Simulation summary

According to HSE06, BaPbHf2O6 [Cm] has an average distance d_avg from Ba to the 6 nearest atoms of 2.730 angstrom and an average distance d_avg from Pb to the 6 nearest atoms of 2.634 angstrom.